crystal & space group & system & theory & remark & result \\
\hline
tetragonal SrTiO3 & I4/mcm & Cr on Ti's site, charge -1, spin 3/2, about C1 symmetry, nucleus: Ti with 6 O at 1.86 to 2.05 Å, 3.84 Å from the atom with the most spin, mean of 3 alike & r2SCAN on HSE06 geometries & hardly checked against measurements for such a metal; some of the distortion may be the host's own; its structure isn't quite that of the measured centre; in a test radical the isotropic part was over 25% off the all-electron value & A_iso(⁴⁷Ti) 0.90 MHz; dipolar hyperfine constant T for ⁴⁷Ti (A∥ = a_iso + 2T) -0.05 MHz \\
rutile (titanium dioxide) & - & point defect Cr_Ti, charge +1, spin 1/2, about C1 symmetry, nucleus: Ti with 6 O at 1.90 to 2.01 Å, 2.94 Å from the atom with the most spin & PBEsol on HSE06 geometries & hardly checked against measurements for such a metal & A_iso(⁴⁷Ti) -9.74 MHz; dipolar hyperfine constant T for ⁴⁷Ti (A∥ = a_iso + 2T) -0.64 MHz \\
zircon-type hafnium silicate & - & nearest-neighbor Vac_O–Ti_Hf pair, charge +1, spin 1/2, about Cs symmetry, nucleus: Ti with 7 O at 2.02 to 2.50 Å, part of the defect and with the most spin & HSE06 & transition-metal guests' couplings missed their lab check; much of the isotropic part may be the PAW potential's error; the orbital term is left out, and may be large & A_iso(⁴⁷Ti) 46.5 MHz \\
2H-aluminum nitride & - & nearest-neighbor Ti_Al–Li_Al pair, charge +1, spin 1, about C1 symmetry, nucleus: Ti with 4 N at 1.84 to 1.94 Å, part of the defect, 5.0 Å from the atom with the most spin & DD-PBE0 on HSE06 geometries & transition-metal guests' couplings missed their lab check; the ground state is unsure & A_iso(⁴⁷Ti) -0.27 MHz; dipolar hyperfine constant T for ⁴⁷Ti (A∥ = a_iso + 2T) 0.05 MHz \\